Calculated properties

Task: estimate the rev-vdW-DF2 on r2SCAN+rVV10 geometries result for one He atom on free-standing monolayer 1H-MoS2 with a vacancy of one Mo and three of its S neighbours (cut from the upper face) (at the transition state for permeation) (remark: the defect has reconstructed, with an atom moved to another site).
Answer: net spin magnetisation 0.00 Bohr magnetons

Q: What does HSE06 ΔSCF on r2SCAN+rVV10 geometries give for an N atom (in F2N; bonded to 2 F, and to As of the surface) of reacted NF3 (split into F2N (on As) and F (on Ga and In)) on clean In$_{0.5}$Ga$_{0.5}$As(110) (surface concentration Γ = 0.69 nm⁻²) (remark: its lab check passed, but had no case like this; the alloy is an ordered stand-in; other products may be lower; less sure, as electrons probably drifted into a level that the hole pulls down)?
A: The E$_B$(N 1s) (adsorbate-free surface E$_{vac}$ = 0, calibrated to one experimental line) is 406.93 eV.

Q: What does HSE06 hybrid DFT give for Co$_{\mathrm{i}}$ in corundum (Al$_2$O$_3$) (charge +2, spin 3/2, about Ci symmetry, nucleus: Al with 6 O at 1.83 to 2.01 Å, 3.69 Å from the atom with the most spin, mean of 2 alike) (remark: the isotropic part lacks core polarization)?
A: The ²⁷Al isotropic hyperfine coupling constant is 1.20 MHz and the ²⁷Al dipolar hyperfine coupling b (A$_∥$ = a$_{iso}$ + 2b) is 0.47 MHz.

Q: What does PBEsol with a finer k-mesh on r2SCAN+rVV10 geometries give for an MFM capacitor at V = 0 (film: Pca21 Hf$_{0.5}$Zr$_{0.5}$O$_2$ (001), both electrodes: RuO$_2$ (100) with O termination) (8 cation planes thick, ordered alloy, rutile RuO2 strained to fit the film, abrupt single-domain model, polarization counted from cubic fluorite, with 1/2 N added for each outermost cation at its top interface, at the top electrode) (remark: the same calculation in r2SCAN+rVV10 missed its lab check; sensitive to spin; includes any change in the interface's bonding)?
A: The ferroelectric modulation of the electron barrier height (polarisation away from minus towards the electrode) is 0.02 eV.

Task: estimate the r2SCAN meta-GGA result for Ta at the Σ19 (331)[1-10] symmetric tilt grain boundary in fcc Cu (substituting for Cu 3.3 Å from the boundary plane, one solute atom per 1.11 nm²) (remark: this method missed its lab check).
Answer: impurity segregation energy with respect to the substitutional position in bulk Cu (negative = attractive) -0.10 eV

Q: What does PBEsol on r2SCAN geometries give for In$_{\mathrm{Si}}$ in Ni$_2$Si (Pnma, no. 62) (chemical potentials bounded by the elemental phases or spontaneous vacancy formation, competing compounds not considered) (remark: not checked against measurements)?
A: The In impurity formation energy in the Ni-rich limit, referenced to bulk In is 0.16 eV and the In impurity formation energy in the Si-rich limit, referenced to bulk In is 2.03 eV.

Task: estimate the DFT (PBEsol) result for NV (Fm$\bar{3}$m, no. 225) (under (001)[110] shear, all other stress components relaxed) (remark: the same calculation in r2SCAN missed its lab check; in r2SCAN the structure is unstable, or nearly so, even before it's strained; earlier instabilities weren't tested).
Answer: theoretical shear strength at the first true-stress peak 34.3 GPa

Task: estimate the ωB97M-V//ωB97X-D3(BJ) result for the vapor-phase ligand metathesis of BBr$_2$CH$_2$CH$_3$ with Zn(C$_2$H$_5$)$_2$ giving BBr(CH$_2$CH$_3$)$_2$ and Zn(C$_2$H$_5$)Br (remark: not checked against measurements).
Answer: molar reaction enthalpy Δ$_r$H at T = 298 K -122.2 kJ/mol, Gibbs free energy of reaction at 100 °C and 1 bar -118.1 kJ/mol, Gibbs free energy of reaction at 200 °C and 1 bar -117.0 kJ/mol, Gibbs free energy of reaction at 300 °C and 1 bar -115.9 kJ/mol and Gibbs free energy of reaction at 400 °C and 1 bar -114.8 kJ/mol

Task: estimate the r2SCAN+rVV10 result for SiH$_2$Cl$_2$/m-WO$_3$(001) (clean surface) (coverage 0.92 per nm², reacted: split into SiHCl2 (on O) and OH (with O from the surface, unbound), 1 Si-H bond opened) (remark: not checked against measurements; other products may be lower).
Answer: E$_{ads}$ for reactive adsorption from the gas phase (negative if exothermic) -1.85 eV

Q: What does r2SCAN+rVV10 give for Pb-doped CaTiO$_3$ perovskite (1 Pb replacing Ca per 8 f.u.) (stress-free cell, symmetry Pm) (remark: not checked against measurements)?
A: The normalised weight w_O at the valence band edge is 0.69, the normalised weight w_Pb at the valence band edge is 0.26, the normalised weight w_Ti at the valence band edge is 0.05 and the normalised weight w_Ti at the conduction band edge is 0.94.

Q: What does DD-r2SCAN give for Pd$_{\mathrm{Sn}}$ in rutile O$_2$Sn (P4$_2$/mnm, no. 136) (lowest-energy configuration for each charge state) (remark: not checked against measurements)?
A: The (0/-) acceptor level above the valence band is 3.34 eV, the d(E$_T$ − E$_V$)/dp, 0/-1 level is 29 meV/GPa and the pressure coefficient of the (0/-1) transition level relative to the conduction band, as depth below the CBM is 25 meV/GPa.

Task: estimate the r2SCAN ΔSCF on r2SCAN+rVV10 geometries result for an N atom (in C11H24HfN3; bonded to 2 C and Hf; accepting an H bond from O) of reacted HfCp(NMe2)3 (turned into C11H24HfN3 (with H from the slab, on Hf and O)) on surface-hydroxylated m-HfO$_2$(001) (7.6 OH_br/nm²) (surface concentration Γ = 0.95 nm⁻²) (remark: not checked against measurements; other products may be lower).
Answer: nitrogen 1s core-electron binding-energy shift relative to N bonded to 2 C and Hf in gaseous HfCp(NMe2)3, averaged over 3 such atoms 0.51 eV, initial-state effect on the N 1s CLBE shift, referenced to N bonded to 2 C and Hf in HfCp(NMe2)3 vapor, mean over 3 such atoms 1.42 eV and final-state contribution to the N 1s core-level shift vs. N bonded to 2 C and Hf in gas-phase HfCp(NMe2)3, averaged over 3 such atoms -0.91 eV